Simulation summary

optB88-vdW//rev-vdW-DF2 predicts that CN overlayer on Ni(111) (in-plane cell area 0.85 nm²) (remark: not checked against measurements; the surface itself rearranges) has a mean energy of formation per adspecies at a surface density of 5.9 nm⁻², relative to CH4(g), NH3(g) and H2(g) of 2.22 eV and a mean energy of formation per adspecies at a surface density of 7.1 nm⁻², relative to CH4(g), NH3(g) and H2(g) of 2.30 eV. optB88-vdW//rev-vdW-DF2 gives Al3Ta(110)-Al surface carrying an atomic N adlayer (in-plane cell area 1.4 nm²) (remark: not checked against measurements; the surface itself rearranges; at best metastable in rev-vdW-DF2; may be far too high, as forms that rebuild the surface were set aside) an average formation energy per adsorbate at a coverage of 11.5 nm⁻², relative to gas-phase N2 of -1.10 eV and an average formation energy per adsorbate at a coverage of 12.2 nm⁻², relative to gas-phase N2 of -1.00 eV. RPBE//rev-vdW-DF2 predicts that a layer of I adatoms on the Si-terminated HfSi(210) surface (b < c < a setting) (in-plane cell area 1.07 nm²) (remark: not checked against measurements; at best metastable in rev-vdW-DF2) has an average formation energy per adsorbate at a coverage of 8.4 nm⁻², relative to gas-phase I2 of -0.59 eV. r2SCAN+rVV10//rev-vdW-DF2 gives an adlayer of NH2 on Si/Ti-terminated C54-TiSi2(131) (axes a < b < c) (1.11 nm² cell) (remark: not checked against measurements; the surface itself rearranges; at best metastable in rev-vdW-DF2) an E_form per adsorbate (mean, 14.5 nm⁻², reference states NH3(g), H2(g)) of -0.27 eV. optB88-vdW//rev-vdW-DF2 gives adsorbed layer of O atoms on Pt(111) (in-plane cell area 1.29 nm²) (remark: the surface itself rearranges; at best metastable in rev-vdW-DF2) an average formation energy per adsorbate at a coverage of 11.7 nm⁻², relative to gas-phase O2 of -0.71 eV. r2SCAN+rVV10//rev-vdW-DF2 predicts that a layer of oxygen atoms adsorbed on the silicon-terminated (021) face of ZrSi2 (indexed with c < a < b) (in-plane cell area 0.92 nm²) (remark: not checked against measurements; the surface itself rearranges; may be far too high, as forms that rebuild the surface were set aside) has an average formation energy per adsorbate at a coverage of 15.3 nm⁻², relative to gas-phase O2 of -3.97 eV and an average formation energy per adsorbate at a coverage of 17.5 nm⁻², relative to gas-phase O2 of -3.99 eV. rev-vdW-DF2 predicts that Si-terminated TaSi2(10-12) with an adlayer of SiCl (in-plane cell area 1.53 nm²) (remark: not checked against measurements; the surface itself rearranges) has a mean energy of formation per adspecies at a surface density of 5.2 nm⁻², relative to SiH4(g), HCl(g) and H2(g) of -1.54 eV, a mean energy of formation per adspecies at a surface density of 6.5 nm⁻², relative to SiH4(g), HCl(g) and H2(g) of -1.44 eV, a mean energy of formation per adspecies at a surface density of 10.5 nm⁻², relative to SiH4(g), HCl(g) and H2(g) of -1.04 eV and a mean energy of formation per adspecies at a surface density of 11.1 nm⁻², relative to SiH4(g), HCl(g) and H2(g) of -0.97 eV. optB88-vdW//rev-vdW-DF2 gives an adlayer of MoCp on Si-terminated tetragonal MoSi2(112) (in-plane cell area 1.24 nm²) (remark: not checked against measurements) a mean energy of formation per adsorbate from Mo(s), CH4(g) and H2(g) at 0.8 per nm² of 3.42 eV, a mean energy of formation per adsorbate from Mo(s), CH4(g) and H2(g) at 1.6 per nm² of 3.42 eV, a mean energy of formation per adsorbate from Mo(s), CH4(g) and H2(g) at 2.4 per nm² of 3.50 eV, a mean energy of formation per adsorbate from Mo(s), CH4(g) and H2(g) at 3.2 per nm² of 3.54 eV and a mean energy of formation per adsorbate from Mo(s), CH4(g) and H2(g) at 4.0 per nm² of 4.14 eV. r2SCAN+rVV10//rev-vdW-DF2 predicts that a layer of O adatoms on the Mo/N-terminated β-Mo2N(001) surface (in-plane cell area 1.08 nm²) (remark: not checked against measurements; the surface itself rearranges) has an average formation energy per adsorbate at a coverage of 13.0 nm⁻², relative to gas-phase O2 of -3.01 eV. r2SCAN+rVV10//rev-vdW-DF2 predicts that NiAl(100)-Al surface carrying an atomic N adlayer (in-plane cell area 1.0 nm²) (remark: not checked against measurements) has an average formation energy per adsorbate at a coverage of 1.0 nm⁻², relative to gas-phase N2 of -1.66 eV and an average formation energy per adsorbate at a coverage of 4.0 nm⁻², relative to gas-phase N2 of -1.72 eV. RPBE//rev-vdW-DF2 predicts that CHC/Al3Sc(111), Al/Sc-terminated surface (in-plane cell area 1.16 nm²) (remark: not checked against measurements; the surface itself rearranges; at best metastable in rev-vdW-DF2; lies above a mixture of thinner and denser layers in rev-vdW-DF2; may be far too high, as forms that rebuild the surface were set aside) has an E_form per adsorbate (mean, 7.7 nm⁻², reference states CH4(g), H2(g)) of 4.07 eV. r2SCAN+rVV10//rev-vdW-DF2 predicts that NbSi2(10-12)-Si surface carrying an atomic N adlayer (in-plane cell area 1.53 nm²) (remark: not checked against measurements) has an average formation energy per adsorbate at a coverage of 0.7 nm⁻², relative to gas-phase N2 of -1.27 eV.